[DFT-LDA] MoReS4 (Pmma), sheet, 2 layers: density of states within about 0.2 eV of the Fermi energy = 0.455 states/eV per atom
[vdW-DF-cx] IrPtSi₂(100) surface (Pmn2₁), 3.5 Å film: work function = 4.79 eV
[DFT (PBE)] MgCdZnO₃ (P3m1), neutral O vacancy defect (VO) (next to 1 Mg and 3 Zn), 24-atom cell, from the pure elements: E_form = 4.35 eV
[DFT (PBE)] LiCoF4 (P21/c), (010) surface, 4.8 Å film (remark: not the ground state): surface energy = 0.29 J m-2
[DFT (PBE)] VNiSi (F4̄3m) (remark: doubtful: it includes the strain energy of another functional's geometry): E_form = -0.31 eV per atom
[DFT-LDA] Ni₂B(101) surface (I4/mcm), 6.5 Å film (remark: doubtful: it includes the strain energy of another functional's geometry): surface energy = 2.97 J m-2
[DFT (PBEsol)] LiBiF6 (R-3), Sn substituting for Bi, 1 in 4 (remark: doubtful: it includes the strain energy of another functional's geometry): substitution energy = -0.45 eV
[MEAM (force field)] D019 Mg₃Al: max. Γ phonon freq. (computed cell) = 294.0 cm^-1, mixing energy relative to Mg and Al in the P63/mmc structure = -4.791 meV per atom
[HSE06@PBE] LiH (R3̄m), under -2.4% of biaxial strain in the (111) plane: calculated widest band gap in the vicinity of the Fermi level = 3.950 eV, calculated HOMO-LUMO energy gap ΔEHL = 3.950 eV
[PBE+D3(BJ)] Nb₂CS₂ (R3̄m), nanosheet, 3 layers: mean nearest-neighbor separation = 2.327 Å, geometric thickness (center to center of the outermost atoms) = 22.38 Å, mean layer spacing = 8.364 Å
[DFT (PBEsol)] ordered Sn₀.₅Si₁.₅GeC (R3m), neutral interstitial O atom (Oᵢ), 32-atom cell: maximum atomic displacement in the host lattice = 0.435 Å
[DFT (PBE)] ordered CdSe₀.₂₅Te₀.₇₅ (Pm), In on the Cd site (InCd) (site 2 of 4), 1 in 16 (remark: doubtful: it includes the strain energy of another functional's geometry): substitution energy = 0.69 eV
[HSE06@PBE] KF (Fm-3m), (110) surface, 7.5 Å film: calculated electronic band gap = 6.66 eV [lab value: bulk KF (rocksalt, Fm-3m): band gap = 10.9 eV (80 K, direct, Γ15(3/2)-Γ1 interband threshold, optical absorption)]
[DFT (PBEsol)] MnWSi₂ (Amm2): calculated electronic band gap = 0.00 eV
[DFT (PBEsol)] ZrWC2 (P-6m2): lattice parameter a = 3.036 Å, cell parameter along the c axis = 5.779 Å, mass density = 10.77 g/cm^3, mean nearest-neighbor separation = 2.232 Å, separation of the closest pair of atoms = 2.190 Å
[PET-MAD-S 1.6 (machine-learned potential)] ordered PbTe₀.₂₅S₀.₇₅ (Pm3̄m): volume = 29.0 A^3/atom
[PBE0@PBE] ordered In₀.₅Ga₀.₅P(110) surface (Pmn2₁), 3.6 Å film: calculated smallest direct gap = 1.551 eV [lab value: bulk In0.5Ga0.5P (alloy, F-43m): band gap = 1.9 eV (298 K, direct, disordered, lattice-matched to GaAs, spectroscopic ellipsometry)]
[DFT (PBE)] Ba₃TaTi₂O₉ (P4/mmm), neutral O vacancy defect (VO) (site 2 of 4), 30-atom cell, from the pure elements: E_form = 5.86 eV
[PBE+D3(BJ)] InS (P63/mmc), sheet, 2 layers: mean nearest-neighbor separation = 2.532 Å, geometric thickness (center to center of the outermost atoms) = 13.28 Å, mean layer spacing = 8.102 Å
[r2SCAN meta-GGA] Pb2SO5 (C2/m), In substituting for Pb (5-fold site), 25% In: lattice parameter a = 13.69 Å, lattice constant b = 5.684 Å, cell parameter along the c axis = 7.001 Å, average distance from the dopant site to its 5 nearest neighbors = 2.452 Å, relative change in mean atomic volume = -1.742 %
[DFT-LDA] Ca2Pb3Sn2Sb (P-4m2) (remark: doubtful: it includes the strain energy of another functional's geometry): mixing enthalpy with respect to P4̄m2 Ca₂Pb₃Sn₃ and P4̄m2 Ca₂Pb₃Sb₃ = 1.857 meV per atom
[DFT (PBEsol)] ordered Cd₀.₅Zn₀.₅O (Pmmm): mass density = 7.627 g/cm^3, mean nearest-neighbor separation = 2.180 Å, lattice parameter a = 3.127 Å, lattice constant b = 4.553 Å, cell parameter along the c axis = 9.624 Å, mean interatomic distance between cadmium and its 6 nearest neighbouring atoms = 2.325 Å
[LAK] TaIn (Pm3̄m): density of states within about 0.4 eV of the Fermi energy = 0.871 states/eV per atom, polarization-averaged intraband plasma energy = 6.158 eV, direction-averaged ρλ = 7.591 10⁻¹⁶ Ω m²
[DFT (PBEsol)] CuZnO₂ (Pmma), neutral Cu antisite on the Zn site (CuZn), 32-atom cell, from the pure elements: E_form = 0.97 eV